Compound, Symmetry, Theory, Absorption of a small sphere in water (400 to 700 nm) [μm²/μm³], Absorption of a small sphere in water (700 to 1350 nm) [μm²/μm³]
monoclinic Li4Yb3Ge2N6, #12, r²SCAN, 6.9, 7.6
tetragonal ordered CaMg0.5Zn0.5, #123, r²SCAN, 31, 9.0
orthorhombic Ni2Al2Si, #59, r²SCAN, 17, 8.1
BaMg2IrIn, P4/mmm, r²SCAN, 12, 6.3
orthorhombic Y3Zn4Si4, #71, r²SCAN, 13, 4.2
Sc2AsTe, R-3m, r²SCAN, 12, 10
hexagonal ordered W0.5Mo0.5TeS, #187, r²SCAN+rVV10, 6.2, 1.1
FeCoAlSi, F-43m, r²SCAN, 15, 5.9